| Compound | Symmetry | Functional | Remark | Energy of mixing from CaO and FeO in the Fm-3m structure [meV/atom] |
|---|---|---|---|---|
| FeCa3O4 | Pm-3m | AM05 | doubtful: it includes the strain energy of another functional's geometry | 96.51 |